Relaxed structures from a DFT study of Ta at the Σ3 (111)[1-10] symmetric tilt grain boundary in bcc W

They can include metastable forms and reference structures, such as a clean host or a free molecule. Learned potentials proposed many of the starting structures, and made any amorphous part.

A periodic cell (1 Ta and 119 W atoms), relaxed in r2SCAN with the first 20 atoms held:
120
Lattice="8.9633 0 0 4.4816 7.7624 0 0 0 28.1601" pbc="T T T"
W 0 0 0
W 4.482 0 0
W 2.241 3.881 0
W 6.722 3.881 0
W 4.482 2.587 1.243
W 8.963 2.587 1.243
W 6.722 6.469 1.243
W 11.204 6.469 1.243
W 2.241 1.294 1.998
W 6.722 1.294 1.998
W 4.482 5.175 1.998
W 8.963 5.175 1.998
W 2.241 1.294 26.162
W 6.722 1.294 26.162
W 4.482 5.175 26.162
W 8.963 5.175 26.162
W 4.482 2.587 26.917
W 8.963 2.587 26.917
W 6.722 6.469 26.917
W 11.204 6.469 26.917
W 2.241 3.88 2.899
W 6.723 3.881 2.899
W 4.482 7.762 2.899
W 8.964 7.761 2.899
W 4.482 2.586 3.858
W 8.964 2.586 3.858
W 6.723 6.467 3.858
W 11.204 6.467 3.858
W 2.242 1.291 4.746
W 6.723 1.291 4.746
W 4.482 5.172 4.746
W 8.964 5.172 4.748
W 2.242 3.877 5.652
W 6.723 3.877 5.652
W 4.483 7.758 5.652
W 8.964 7.758 5.652
W 4.483 2.584 6.584
W 8.965 2.583 6.584
W 6.723 6.465 6.584
W 11.206 6.465 6.584
W 2.242 1.289 7.485
W 6.724 1.289 7.485
W 4.483 5.17 7.485
W 8.964 5.17 7.484
W 2.242 3.877 8.415
W 6.724 3.877 8.415
W 4.483 7.758 8.418
W 8.965 7.758 8.415
W 4.483 2.582 9.322
W 8.965 2.583 9.321
W 6.725 6.463 9.321
W 11.205 6.463 9.321
W 2.245 1.289 10.21
W 6.722 1.289 10.21
W 4.483 5.167 10.21
W 8.965 5.169 10.213
W 2.239 3.876 11.165
W 6.729 3.876 11.165
W 4.484 7.755 11.163
W 8.966 7.75 11.166
W 4.484 2.58 12.067
W 8.965 2.577 12.07
W 6.723 6.461 12.07
W 11.208 6.461 12.07
W 2.262 1.297 12.832
W 6.706 1.296 12.832
W 4.484 5.145 12.832
W 8.966 5.166 12.833
W 6.73 3.88 14.08
W 11.196 3.879 14.08
W 8.963 7.749 14.08
Ta 4.481 7.756 14.08
W 2.256 1.3 15.328
W 6.7 1.3 15.328
W 4.478 5.148 15.328
W 8.96 5.17 15.327
W 4.479 2.583 16.093
W 8.96 2.58 16.09
W 6.718 6.465 16.09
W 11.203 6.465 16.09
W 6.724 3.879 16.994
W 11.197 3.879 16.994
W 4.479 7.758 16.997
W 8.961 7.754 16.994
W 8.961 5.171 17.947
W 2.241 1.291 17.95
W 6.718 1.291 17.95
W 4.479 5.169 17.95
W 4.479 2.585 18.838
W 8.961 2.586 18.839
W 6.721 6.465 18.838
W 11.201 6.465 18.838
W 6.721 3.88 19.745
W 11.202 3.88 19.745
W 8.961 7.761 19.745
W 13.443 7.761 19.742
W 2.239 1.291 20.675
W 6.721 1.291 20.675
W 4.48 5.173 20.675
W 8.962 5.173 20.676
W 4.48 2.585 21.576
W 8.961 2.585 21.576
W 6.72 6.467 21.576
W 11.203 6.467 21.576
W 2.24 3.878 22.508
W 6.721 3.878 22.508
W 4.48 7.76 22.508
W 8.962 7.76 22.508
W 2.24 1.292 23.414
W 6.721 1.292 23.414
W 4.481 5.173 23.414
W 8.962 5.173 23.412
W 4.481 2.587 24.301
W 8.963 2.587 24.302
W 6.722 6.468 24.302
W 11.203 6.467 24.302
W -0.001 0 25.261
W 2.24 3.881 25.261
W 6.722 3.881 25.261
W 8.963 7.762 25.261

A periodic cell (1 Ta and 119 W atoms), relaxed in r2SCAN with the first 20 atoms held:
120
Lattice="8.9633 0 0 4.4816 7.7624 0 0 0 28.1601" pbc="T T T"
W 0 0 0
W 4.482 0 0
W 2.241 3.881 0
W 6.722 3.881 0
W 4.482 2.587 1.243
W 8.963 2.587 1.243
W 6.722 6.469 1.243
W 11.204 6.469 1.243
W 2.241 1.294 1.998
W 6.722 1.294 1.998
W 4.482 5.175 1.998
W 8.963 5.175 1.998
W 2.241 1.294 26.162
W 6.722 1.294 26.162
W 4.482 5.175 26.162
W 8.963 5.175 26.162
W 4.482 2.587 26.917
W 8.963 2.587 26.917
W 6.722 6.469 26.917
W 11.204 6.469 26.917
W 0 -0.001 2.904
W 2.241 3.881 2.902
W 6.723 3.881 2.902
W 8.963 7.761 2.902
W 4.482 2.586 3.858
W 8.964 2.587 3.86
W 6.723 6.467 3.86
W 11.204 6.467 3.86
W 2.243 1.292 4.752
W 6.721 1.292 4.752
W 4.482 5.171 4.752
W 8.964 5.173 4.751
W 2.242 3.878 5.658
W 6.723 3.878 5.658
W 4.482 7.759 5.653
W 8.964 7.76 5.657
W 4.482 2.585 6.596
W 8.964 2.584 6.588
W 6.722 6.467 6.588
W 11.206 6.467 6.589
W 2.238 1.289 7.489
W 6.726 1.289 7.489
W 4.482 5.176 7.489
W 8.963 5.172 7.489
W 2.239 3.88 8.421
W 6.725 3.88 8.421
W 4.482 7.76 8.424
W 8.964 7.758 8.421
W 4.482 2.584 9.314
W 8.964 2.586 9.324
W 6.724 6.465 9.323
W 11.204 6.465 9.323
W 2.255 1.297 10.229
W 6.711 1.297 10.229
W 4.482 5.156 10.229
W 8.964 5.171 10.217
W 4.483 7.757 11.147
W 2.239 3.878 11.18
W 6.726 3.878 11.18
W 8.964 7.754 11.18
W 8.964 2.587 12.073
W 6.727 6.46 12.073
W 11.201 6.46 12.073
Ta 4.483 2.581 12.213
W 8.965 5.17 12.84
W 2.19 1.258 12.852
W 6.776 1.258 12.852
W 4.483 5.229 12.852
W 4.481 7.757 14.047
W 6.743 3.888 14.084
W 11.183 3.887 14.084
W 8.963 7.732 14.085
W 2.259 1.297 15.33
W 6.701 1.297 15.33
W 4.48 5.143 15.331
W 8.961 5.167 15.325
W 4.48 2.579 16.096
W 8.962 2.576 16.073
W 6.718 6.462 16.073
W 11.206 6.462 16.073
W 6.726 3.876 16.991
W 11.198 3.876 16.991
W 8.962 7.75 16.991
W 4.48 7.755 16.967
W 2.239 1.288 17.943
W 6.721 1.288 17.943
W 4.48 5.169 17.943
W 8.962 5.169 17.939
W 4.48 2.582 18.836
W 8.962 2.579 18.83
W 6.718 6.465 18.83
W 11.206 6.465 18.83
W 2.239 3.878 19.74
W 6.723 3.878 19.74
W 4.481 7.759 19.737
W 8.962 7.757 19.74
W 2.24 1.289 20.671
W 6.722 1.289 20.671
W 4.481 5.17 20.671
W 8.963 5.17 20.669
W 4.481 2.583 21.573
W 8.962 2.583 21.572
W 6.721 6.465 21.572
W 11.203 6.465 21.572
W 2.24 3.877 22.505
W 6.722 3.877 22.505
W 4.481 7.758 22.502
W 8.963 7.757 22.505
W 2.24 1.291 23.411
W 6.722 1.291 23.411
W 4.481 5.172 23.411
W 8.963 5.172 23.411
W 4.481 2.585 24.3
W 8.963 2.585 24.3
W 6.722 6.467 24.3
W 11.204 6.467 24.3
W 2.24 3.88 25.259
W 6.722 3.881 25.259
W 4.481 7.762 25.258
W 8.963 7.761 25.259

A periodic cell (1 Ta and 119 W atoms), relaxed in r2SCAN with the first 20 atoms held:
120
Lattice="8.9633 0 0 4.4816 7.7624 0 0 0 28.1601" pbc="T T T"
W 0 0 0
W 4.482 0 0
W 2.241 3.881 0
W 6.722 3.881 0
W 4.482 2.587 1.243
W 8.963 2.587 1.243
W 6.722 6.469 1.243
W 11.204 6.469 1.243
W 2.241 1.294 1.998
W 6.722 1.294 1.998
W 4.482 5.175 1.998
W 8.963 5.175 1.998
W 2.241 1.294 26.162
W 6.722 1.294 26.162
W 4.482 5.175 26.162
W 8.963 5.175 26.162
W 4.482 2.587 26.917
W 8.963 2.587 26.917
W 6.722 6.469 26.917
W 11.204 6.469 26.917
W 0 0 2.901
W 4.482 -0.001 2.901
W 2.241 3.881 2.9
W 6.723 3.881 2.9
W 4.482 2.586 3.86
W 8.964 2.585 3.86
W 6.722 6.468 3.86
W 11.205 6.468 3.86
W 2.242 1.291 4.749
W 6.723 1.291 4.749
W 4.482 5.172 4.749
W 8.964 5.172 4.747
W 2.241 3.878 5.655
W 6.724 3.878 5.655
W 4.483 7.759 5.658
W 8.964 7.758 5.655
W 4.483 2.584 6.588
W 8.964 2.586 6.585
W 6.725 6.465 6.585
W 11.204 6.465 6.585
W 2.244 1.292 7.487
W 6.72 1.292 7.487
W 4.482 5.168 7.488
W 8.964 5.171 7.487
W 6.727 3.88 8.417
W 11.202 3.88 8.417
W 4.483 7.759 8.406
W 8.964 7.756 8.417
W 4.483 2.584 9.329
W 8.965 2.583 9.328
W 6.723 6.465 9.327
W 11.206 6.465 9.327
W 2.257 1.297 10.216
W 6.71 1.297 10.216
W 4.483 5.153 10.216
W 8.965 5.17 10.215
W 2.244 3.875 11.178
W 6.723 3.875 11.178
Ta 4.484 7.756 11.197
W 8.965 7.757 11.179
W 4.484 2.581 12.091
W 8.965 2.6 12.094
W 6.742 6.452 12.095
W 11.189 6.452 12.095
W 2.25 1.291 12.843
W 6.718 1.291 12.843
W 4.484 5.161 12.842
W 8.966 5.168 12.831
W 2.241 3.876 14.094
W 6.722 3.876 14.094
W 4.482 7.757 14.109
W 8.963 7.758 14.094
W 2.239 1.288 15.329
W 6.719 1.288 15.329
W 4.479 5.168 15.329
W 8.961 5.169 15.318
W 4.479 2.581 16.087
W 8.961 2.583 16.086
W 6.722 6.462 16.086
W 11.201 6.462 16.086
W 2.238 3.876 16.988
W 6.721 3.876 16.988
W 4.479 7.757 16.99
W 8.961 7.756 16.988
W 2.239 1.289 17.946
W 6.721 1.289 17.946
W 4.48 5.171 17.946
W 8.961 5.17 17.943
W 4.48 2.584 18.834
W 8.961 2.584 18.835
W 6.721 6.465 18.835
W 11.202 6.465 18.835
W 2.239 3.879 19.741
W 6.721 3.879 19.741
W 4.48 7.76 19.741
W 8.962 7.76 19.741
W 2.24 1.291 20.673
W 6.721 1.291 20.673
W 4.481 5.172 20.673
W 8.962 5.172 20.672
W 4.48 2.585 21.574
W 8.962 2.585 21.574
W 6.721 6.466 21.574
W 11.203 6.466 21.574
W 2.24 3.878 22.506
W 6.721 3.878 22.506
W 4.48 7.759 22.506
W 8.962 7.759 22.506
W 2.24 1.291 23.412
W 6.722 1.291 23.412
W 4.481 5.173 23.412
W 8.962 5.173 23.412
W 4.481 2.586 24.301
W 8.963 2.586 24.301
W 6.722 6.467 24.301
W 11.203 6.467 24.301
W 0 -0.001 25.26
W 4.481 -0.001 25.26
W 2.24 3.881 25.26
W 6.722 3.881 25.26

A periodic cell (1 Ta and 119 W atoms), relaxed in r2SCAN with the first 20 atoms held:
120
Lattice="8.9633 0 0 4.4816 7.7624 0 0 0 28.1601" pbc="T T T"
W 0 0 0
W 4.482 0 0
W 2.241 3.881 0
W 6.722 3.881 0
W 4.482 2.587 1.243
W 8.963 2.587 1.243
W 6.722 6.469 1.243
W 11.204 6.469 1.243
W 2.241 1.294 1.998
W 6.722 1.294 1.998
W 4.482 5.175 1.998
W 8.963 5.175 1.998
W 2.241 1.294 26.162
W 6.722 1.294 26.162
W 4.482 5.175 26.162
W 8.963 5.175 26.162
W 4.482 2.587 26.917
W 8.963 2.587 26.917
W 6.722 6.469 26.917
W 11.204 6.469 26.917
W 0 0 2.899
W 4.482 -0.001 2.9
W 2.241 3.881 2.899
W 6.723 3.881 2.9
W 4.482 2.586 3.86
W 8.964 2.586 3.859
W 6.723 6.468 3.86
W 11.204 6.468 3.86
W 2.241 1.292 4.748
W 6.723 1.292 4.747
W 4.482 5.173 4.747
W 8.964 5.173 4.746
W 2.242 3.877 5.654
W 6.723 3.878 5.654
W 4.483 7.76 5.654
W 8.963 7.76 5.654
W 4.483 2.585 6.585
W 8.964 2.585 6.585
W 6.724 6.466 6.585
W 11.205 6.466 6.584
W 2.241 1.291 7.491
W 6.723 1.291 7.486
W 4.482 5.173 7.486
W 8.965 5.173 7.486
W 2.242 3.88 8.416
W 6.724 3.88 8.417
W 4.482 7.76 8.415
W 8.965 7.76 8.416
W 4.485 2.586 9.324
W 8.962 2.586 9.324
W 6.724 6.463 9.324
W 11.205 6.466 9.324
W 2.242 1.29 10.212
W 6.724 1.284 10.21
W 4.478 5.174 10.21
W 8.97 5.174 10.21
W 2.243 3.878 11.176
W 6.724 3.877 11.172
W 4.482 7.757 11.176
W 8.966 7.757 11.177
W 4.502 2.593 12.063
W 8.947 2.593 12.062
W 6.724 6.441 12.064
W 11.206 6.463 12.073
W 6.725 1.291 12.837
W 4.485 5.168 12.837
W 8.964 5.168 12.837
Ta 2.243 1.289 12.868
W 6.722 3.876 14.08
W 11.203 3.904 14.093
W 8.989 7.742 14.095
W 13.419 7.743 14.094
W 6.72 1.287 15.326
W 4.48 5.167 15.325
W 8.959 5.167 15.326
W 2.238 1.285 15.369
W 4.482 2.581 16.08
W 8.958 2.581 16.08
W 6.72 6.457 16.081
W 11.202 6.461 16.089
W 6.72 3.874 16.984
W 11.202 3.879 16.991
W 8.966 7.753 16.992
W 13.438 7.753 16.992
W 2.239 1.288 17.945
W 6.72 1.289 17.946
W 4.48 5.168 17.946
W 8.96 5.168 17.947
W 4.481 2.583 18.835
W 8.96 2.583 18.835
W 6.72 6.463 18.835
W 11.202 6.464 18.838
W 2.239 3.877 19.742
W 6.721 3.878 19.741
W 4.481 7.759 19.742
W 8.961 7.759 19.742
W 2.24 1.29 20.677
W 6.721 1.289 20.673
W 4.48 5.171 20.673
W 8.962 5.171 20.673
W 4.48 2.584 21.575
W 8.961 2.584 21.575
W 6.721 6.465 21.575
W 11.202 6.465 21.574
W 2.24 3.878 22.507
W 6.721 3.877 22.506
W 4.48 7.758 22.506
W 8.962 7.758 22.506
W 2.24 1.291 23.412
W 6.721 1.291 23.412
W 4.481 5.172 23.412
W 8.962 5.172 23.412
W 4.481 2.586 24.301
W 8.963 2.586 24.301
W 6.722 6.467 24.301
W 11.203 6.467 24.301
W 0 -0.001 25.26
W 2.24 3.88 25.26
W 6.722 3.88 25.26
W 8.963 7.762 25.26

A slab (1 Ta and 119 W atoms), relaxed in r2SCAN with the first 20 atoms held:
120
Lattice="8.9633 0 0 4.4816 7.7624 0 0 0 39.32" pbc="T T F"
W 2.237 1.299 18.134
W 6.719 1.299 18.134
W 4.478 5.181 18.134
W 8.96 5.181 18.134
W 4.478 2.593 18.867
W 8.96 2.593 18.867
W 6.719 6.474 18.867
W 11.2 6.474 18.867
W 4.478 0.006 20.116
W 8.959 0.006 20.116
W 6.719 3.887 20.116
W 11.2 3.887 20.116
W 4.478 2.593 21.348
W 8.96 2.593 21.348
W 6.719 6.474 21.348
W 11.2 6.474 21.348
W 2.237 1.299 22.105
W 6.719 1.299 22.105
W 4.478 5.181 22.105
W 8.96 5.181 22.105
Ta 8.959 0 6.387
W 6.729 3.886 6.483
W 11.189 3.886 6.483
W 8.959 7.749 6.483
W 2.256 1.305 7.218
W 6.7 1.305 7.218
W 4.478 5.154 7.217
W 8.959 5.176 7.218
W 4.478 2.588 7.923
W 8.959 2.574 7.917
W 6.705 6.477 7.918
W 11.214 6.477 7.918
W 8.959 0.002 8.984
W 6.724 3.886 8.977
W 11.195 3.886 8.977
W 8.959 7.758 8.977
W 2.24 1.298 9.854
W 6.716 1.298 9.854
W 4.478 5.174 9.854
W 8.959 5.178 9.854
W 4.478 2.591 10.795
W 8.959 2.595 10.798
W 6.722 6.471 10.798
W 11.197 6.471 10.798
W 4.478 0.004 11.71
W 8.959 0.005 11.696
W 6.72 3.887 11.71
W 11.199 3.887 11.71
W 2.236 1.297 12.635
W 6.72 1.297 12.635
W 4.478 5.18 12.635
W 8.959 5.178 12.638
W 4.478 2.592 13.528
W 8.96 2.589 13.526
W 6.716 6.475 13.526
W 11.203 6.475 13.526
W 4.478 0.005 14.46
W 8.96 0.004 14.461
W 6.718 3.885 14.46
W 11.201 3.885 14.46
W 2.237 1.299 15.363
W 6.718 1.299 15.363
W 4.478 5.179 15.363
W 8.96 5.18 15.361
W 4.478 2.593 16.259
W 8.96 2.594 16.259
W 6.719 6.473 16.26
W 11.2 6.473 16.26
W 4.478 0.005 17.217
W 8.96 0.005 17.216
W 6.719 3.887 17.216
W 11.2 3.887 17.216
W 4.478 0.006 23.009
W 8.96 0.006 23.009
W 6.719 3.887 23.009
W 11.201 3.887 23.009
W 4.478 2.593 23.971
W 8.96 2.593 23.971
W 6.719 6.474 23.971
W 11.201 6.474 23.971
W 2.237 1.299 24.852
W 6.719 1.299 24.852
W 4.478 5.18 24.852
W 8.96 5.18 24.852
W 4.478 0.004 25.767
W 8.96 0.004 25.767
W 6.719 3.886 25.767
W 11.201 3.886 25.767
W 4.478 2.592 26.68
W 8.96 2.592 26.68
W 6.719 6.473 26.68
W 11.201 6.473 26.68
W 2.237 1.3 27.598
W 6.719 1.3 27.598
W 4.478 5.181 27.598
W 8.96 5.181 27.598
W 4.478 0.006 28.522
W 8.96 0.006 28.522
W 6.719 3.887 28.522
W 11.201 3.887 28.522
W 4.478 2.593 29.453
W 8.96 2.593 29.453
W 6.719 6.474 29.453
W 11.201 6.474 29.453
W 2.237 1.298 30.334
W 6.719 1.298 30.334
W 4.478 5.179 30.334
W 8.96 5.179 30.334
W 4.478 0.004 31.383
W 8.96 0.004 31.383
W 6.719 3.885 31.383
W 11.201 3.885 31.383
W 4.478 2.591 32.097
W 8.96 2.591 32.097
W 6.719 6.472 32.097
W 11.201 6.472 32.097
W 2.237 1.297 32.826
W 6.719 1.297 32.826
W 4.478 5.178 32.826
W 8.96 5.178 32.826

A slab (1 Ta and 119 W atoms), relaxed in r2SCAN with the first 20 atoms held:
120
Lattice="8.9633 0 0 4.4816 7.7624 0 0 0 39.32" pbc="T T F"
W 2.237 1.299 18.134
W 6.719 1.299 18.134
W 4.478 5.181 18.134
W 8.96 5.181 18.134
W 4.478 2.593 18.867
W 8.96 2.593 18.867
W 6.719 6.474 18.867
W 11.2 6.474 18.867
W 4.478 0.006 20.116
W 8.959 0.006 20.116
W 6.719 3.887 20.116
W 11.2 3.887 20.116
W 4.478 2.593 21.348
W 8.96 2.593 21.348
W 6.719 6.474 21.348
W 11.2 6.474 21.348
W 2.237 1.299 22.105
W 6.719 1.299 22.105
W 4.478 5.181 22.105
W 8.96 5.181 22.105
W 6.722 3.881 6.478
W 11.197 3.881 6.478
W 8.96 7.759 6.478
W 13.441 7.761 6.465
W 2.206 1.276 7.193
W 6.751 1.276 7.194
W 4.478 5.212 7.192
W 8.96 5.175 7.199
Ta 4.478 2.589 7.863
W 8.96 2.588 7.928
W 6.719 6.469 7.928
W 11.201 6.469 7.928
W 8.96 0.001 8.976
W 6.73 3.889 8.971
W 11.19 3.889 8.971
W 8.96 7.751 8.971
W 2.239 1.297 9.849
W 6.717 1.297 9.849
W 4.478 5.175 9.849
W 8.96 5.177 9.845
W 4.478 2.591 10.8
W 8.96 2.588 10.797
W 6.716 6.474 10.797
W 11.203 6.474 10.797
W 4.478 0 11.708
W 8.96 0.004 11.708
W 6.723 3.888 11.708
W 11.197 3.888 11.708
W 2.237 1.297 12.636
W 6.719 1.297 12.636
W 4.478 5.178 12.636
W 8.96 5.178 12.633
W 4.478 2.592 13.521
W 8.96 2.591 13.527
W 6.718 6.474 13.527
W 11.202 6.474 13.527
W 4.478 0.004 14.458
W 8.96 0.004 14.459
W 6.719 3.885 14.458
W 11.2 3.885 14.458
W 2.239 1.299 15.363
W 6.718 1.299 15.363
W 4.478 5.178 15.362
W 8.96 5.18 15.362
W 4.478 2.592 16.259
W 8.96 2.592 16.258
W 6.719 6.474 16.258
W 11.201 6.474 16.258
W 4.478 0.005 17.216
W 8.96 0.005 17.215
W 6.719 3.887 17.217
W 11.2 3.887 17.216
W 4.478 0.006 23.009
W 8.96 0.006 23.009
W 6.719 3.887 23.009
W 11.201 3.887 23.009
W 4.478 2.593 23.971
W 8.96 2.593 23.971
W 6.719 6.474 23.971
W 11.2 6.474 23.971
W 2.237 1.299 24.852
W 6.719 1.299 24.852
W 4.478 5.18 24.852
W 8.96 5.18 24.852
W 4.478 0.005 25.768
W 8.96 0.005 25.768
W 6.719 3.886 25.768
W 11.201 3.886 25.768
W 4.478 2.592 26.681
W 8.96 2.592 26.681
W 6.719 6.474 26.681
W 11.2 6.474 26.681
W 2.237 1.3 27.599
W 6.719 1.3 27.599
W 4.478 5.181 27.599
W 8.96 5.181 27.599
W 4.478 0.006 28.523
W 8.96 0.006 28.523
W 6.719 3.887 28.523
W 11.201 3.887 28.523
W 4.478 2.593 29.455
W 8.96 2.593 29.455
W 6.719 6.474 29.455
W 11.201 6.474 29.454
W 2.237 1.298 30.336
W 6.719 1.298 30.336
W 4.478 5.179 30.336
W 8.96 5.179 30.336
W 4.478 0.004 31.384
W 8.96 0.004 31.384
W 6.719 3.885 31.384
W 11.2 3.885 31.384
W 4.478 2.591 32.098
W 8.96 2.591 32.099
W 6.719 6.472 32.098
W 11.2 6.472 32.098
W 2.237 1.297 32.827
W 6.719 1.297 32.827
W 4.478 5.178 32.827
W 8.96 5.178 32.827

A slab (1 Ta and 120 W atoms), relaxed in r2SCAN with the first 20 atoms held:
121
Lattice="8.9633 0 0 4.4816 7.7624 0 0 0 39.32" pbc="T T F"
W 2.237 1.299 18.134
W 6.719 1.299 18.134
W 4.478 5.181 18.134
W 8.96 5.181 18.134
W 4.478 2.593 18.867
W 8.96 2.593 18.867
W 6.719 6.474 18.867
W 11.2 6.474 18.867
W 4.478 0.006 20.116
W 8.959 0.006 20.116
W 6.719 3.887 20.116
W 11.2 3.887 20.116
W 4.478 2.593 21.348
W 8.96 2.593 21.348
W 6.719 6.474 21.348
W 11.2 6.474 21.348
W 2.237 1.299 22.105
W 6.719 1.299 22.105
W 4.478 5.181 22.105
W 8.96 5.181 22.105
W 6.719 3.879 6.488
W 11.201 3.879 6.488
W 8.96 7.76 6.488
W 13.442 7.76 6.488
W 2.238 1.293 7.211
W 6.719 1.293 7.211
W 4.479 5.175 7.211
W 8.96 5.175 7.211
W 4.479 2.587 7.911
W 8.96 2.587 7.911
W 6.719 6.468 7.911
W 11.201 6.468 7.911
W 4.478 0.001 8.976
W 8.96 0.001 8.976
W 6.719 3.882 8.976
W 11.201 3.882 8.976
W 2.238 1.295 9.851
W 6.719 1.295 9.851
W 4.478 5.176 9.851
W 8.96 5.176 9.851
W 4.479 2.591 10.795
W 8.96 2.591 10.794
W 6.719 6.472 10.794
W 11.201 6.472 10.794
W 4.478 0.004 11.71
W 8.96 0.004 11.71
W 6.719 3.885 11.71
W 11.201 3.885 11.71
W 2.237 1.296 12.637
W 6.719 1.296 12.637
W 4.478 5.178 12.637
W 8.96 5.178 12.637
W 4.478 2.591 13.528
W 8.96 2.591 13.528
W 6.719 6.473 13.528
W 11.201 6.473 13.528
W 4.478 0.004 14.46
W 8.96 0.004 14.46
W 6.719 3.885 14.46
W 11.201 3.885 14.46
W 2.237 1.298 15.364
W 6.719 1.298 15.364
W 4.478 5.179 15.364
W 8.96 5.179 15.364
W 4.478 2.592 16.259
W 8.96 2.592 16.259
W 6.719 6.473 16.259
W 11.201 6.473 16.259
W 4.478 0.005 17.216
W 8.96 0.005 17.217
W 6.719 3.886 17.217
W 11.201 3.886 17.216
W 4.478 0.006 23.012
W 8.96 0.005 23.007
W 6.718 3.886 23.013
W 11.201 3.886 23.013
W 4.478 2.592 23.969
W 8.96 2.594 23.968
W 6.719 6.473 23.968
W 11.2 6.473 23.968
W 2.236 1.297 24.857
W 6.72 1.297 24.857
W 4.478 5.18 24.857
W 8.96 5.18 24.857
W 4.478 0.006 25.765
W 8.96 0.004 25.76
W 6.717 3.883 25.765
W 11.202 3.883 25.765
W 4.478 2.591 26.688
W 8.96 2.599 26.69
W 6.726 6.468 26.691
W 11.194 6.468 26.691
W 2.235 1.297 27.598
W 6.721 1.297 27.598
W 4.478 5.181 27.598
W 8.96 5.179 27.594
W 4.478 0.008 28.529
W 8.96 0.004 28.491
W 6.717 3.884 28.53
W 11.202 3.884 28.53
W 4.478 2.592 29.447
W 8.96 2.604 29.441
W 6.73 6.466 29.441
W 11.189 6.466 29.441
W 2.23 1.293 30.357
W 6.726 1.293 30.357
W 4.478 5.186 30.357
W 8.96 5.178 30.365
W 8.96 0.003 31.211
W 4.478 0.011 31.354
W 2.244 3.879 31.354
W 6.712 3.879 31.354
W 4.478 2.591 32.099
W 8.96 2.599 32.139
W 6.727 6.466 32.139
W 11.193 6.466 32.139
W 2.244 1.3 32.908
W 6.712 1.3 32.908
W 4.478 5.171 32.909
W 8.96 5.177 32.89
Ta 8.959 0.002 33.752
